Simulation summary

compound	space group	theory	highest ν_NQR(⁵¹V) [MHz]
V4WRu3	Im-3m, #229	r2SCAN+rVV10	0.52